ωB97X-D3(BJ) gives the gas-phase ligand exchange Hf(N(CH3)2)4 + AlH(CH3)2 → HfH(N(CH3)2)3 + Al(N(CH3)2)(CH3)2 a distance between the newly bonded Hf and H atoms in the first product of 1.90 Å, a Mayer's bond order for the new hafnium-hydrogen bond in the first-listed product of 0.98, a q_Hirshfeld(Hf) in product 1 of 0.61 e, a distance between the newly bonded Al and N atoms in the second product of 1.78 Å, a Mayer's bond order for the new aluminum-nitrogen bond in the second-listed product of 1.14 and an Al Hirshfeld charge (product 2) of 0.57 e.